Yb-Cd compound YbCd6 in #197 by r2SCAN0 -> ΔE_f -0.23 eV/atom